We ran r2SCAN molecular dynamics on the recoil ejection of H2O from the surface of α-quartz SiO2(0001) with 9.7 geminal silanols per nm², then modified (added HCl: 4.2 per nm²) (kick along the outward normal to the group H2O as a whole, which has 1 O-Si bond to the surface and whose O lies 3.30 Å below the highest atom, 1.44 nm² cell at 0 K, one trajectory after a recoil of 7.016 eV) (remark: may be off, as the trajectory didn't conserve energy well) and found that its out-of-plane translational kinetic energy of the H2O group at time 6.47 fs is 5.14 eV, its out-of-plane translational kinetic energy of the H2O group at time 14.95 fs is 1.84 eV, its out-of-plane translational kinetic energy of the H2O group at time 33.98 fs is 0.13 eV, its out-of-plane translational kinetic energy of the H2O group at time 121.77 fs is 0.31 eV, its out-of-plane translational kinetic energy of the H2O group at time 147.99 fs is 0.35 eV and its out-of-plane translational kinetic energy of the H2O group at time 173.53 fs is 0.37 eV.